| Compound | Symmetry | Functional | E_f [eV/atom] |
|---|---|---|---|
| Na2InBS4 | I-4, No. 82 | DFT (r2SCAN) | -0.94 |
| V2Mo6Cr | P-3m1 | DFT (r2SCAN) | -0.02 |
| K2Sc(CO3)(PO4) | P21/m | DFT (r2SCAN) | -2.54 |
| AcCuZnP2 | P3m1, No. 156 | DFT (r2SCAN) | -0.84 |
| Zr10Ga6C | P-31m | DFT (r2SCAN) | -0.68 |
| Y3Sc3NiTe2 | P-62m | DFT (r2SCAN) | -0.81 |
| HfTe | Pnma, No. 62 | DFT (r2SCAN) | -0.75 |
| GdCmS3 | Pnma, No. 62 | DFT (r2SCAN) | -2.31 |
| AgIn5Te4Se4 | P-42m, No. 111 | r2SCAN+rVV10 | -0.51 |
| AcBiO4 | P21/c, No. 14 | DFT (r2SCAN) | -2.17 |
| ThMn2Ge2 | I4/mmm, No. 139 | DFT (r2SCAN) | -0.60 |
| Rh4PdZn5 | P4/mmm, No. 123 | DFT (r2SCAN) | -0.49 |
| La5Rh2In2 | Cmce, No. 64 | DFT (r2SCAN) | -0.61 |
| Ba3Fe3N5 | P-1, No. 2 | DFT (r2SCAN) | -0.56 |
| Zr2Co2Al | Immm, No. 71 | DFT (r2SCAN) | -0.38 |
| CdTl2GePo4 | I-42m, No. 121 | r2SCAN+rVV10 | -0.19 |
| Fr2SeBr6 | Fm-3m | r2SCAN+rVV10 | -1.08 |
| V12Al3Sb | Pmmm | DFT (r2SCAN) | -0.19 |
| HgIn2F2 | I4/mmm | DFT (r2SCAN) | -1.47 |
| LaFeRuGe2 | I-4m2, No. 119 | DFT (r2SCAN) | -0.56 |
| CaNiZnSi2 | I-4m2, No. 119 | DFT (r2SCAN) | -0.49 |
| ordered Mg1.5Zn2.5Ga3 | Pmmn, No. 59 | DFT (r2SCAN) | -0.05 |
| TlAgNpSe3 | Cmcm | r2SCAN+rVV10 | -1.01 |
| LaNi3In6 | Pmmn, No. 59 | DFT (r2SCAN) | -0.37 |